First-principles data

- InGaZnO4 quenched into the amorphous state at 3 K ps⁻¹, In atom (bonded to 5 O; 3.86 Å from the defect) at an O vacancy (charge +2; the missing O was bonded to 1 In, 1 Ga and 2 Zn; nearest metals Zn at 1.8 Å, Zn at 1.8 Å, Ga at 2.7 Å, In at 3.0 Å and Zn at 3.0 Å): r²SCAN (remark: such values missed their lab check, which had only other elements; a learned potential made the glass; includes a lasting rearrangement of the glass) ¹¹⁵In C_Q 159 MHz, quadrupolar asymmetry parameter ηQ 0.09